Calculated properties

With transition-state theory on HSE06-D3(BJ)//r2SCAN+rVV10, we obtain for the reaction O-[C3H9Si]* + Ru(EtCp)2 → O-Ru(EtCp)* + [C3H9Si]EtCp (Ru(EtCp)2 = bis(ethylcyclopentadienyl)ruthenium) at a full inhibitor layer of (dimethylamino)trimethylsilane (bound by SiMe3(NMe2) + H* → SiC3H9* + C2H7N; 2.5 per nm²) on α-cristobalite SiO2(101) with 4.9 single silanols per nm² (1.63 nm² cell, gas at 10 Pa) (remark: not checked against measurements; from a constrained structure, not a true saddle; the final products' energy is unknown; with estimated vibrations) a log10 of net reaction events per site per second at 150 °C, disregarding competing reactions of -60.6, a log10 of net reaction events per site per second at 250 °C, disregarding competing reactions of -49.6 and a log10 of net reaction events per site per second at 350 °C, disregarding competing reactions of -42.2.
Calculations on the reaction [C5H9O2]* + Ru(EtCp)2 → EtCp* + [C5H9O2]Ru(EtCp) (Ru(EtCp)2 = bis(ethylcyclopentadienyl)ruthenium) at a full inhibitor layer of pivalic acid (bound by tBuCOOH + NH2* → C5H9O2* + NH3; 3.4 per nm²) on a-Si$_3$N$_4$ surface bearing 4.3 NH$_2$ groups and 4.3 NH groups per nm² (1.16 nm² cell, gas at 10 Pa) with transition-state theory on rev-vdW-DF2//r2SCAN+rVV10 (remark: not checked against measurements; from a constrained structure, not a true saddle; its edge-sharing tetrahedra may be unusually reactive; one patch of a glass that a learned potential made; other bonds change too; the final products' energy is unknown; the slab has a lower form; with estimated vibrations) yield a log10 of net reaction events per site per second at 150 °C, disregarding competing reactions of -104.0, a log10 of net reaction events per site per second at 250 °C, disregarding competing reactions of -84.4 and a log10 of net reaction events per site per second at 350 °C, disregarding competing reactions of -71.1.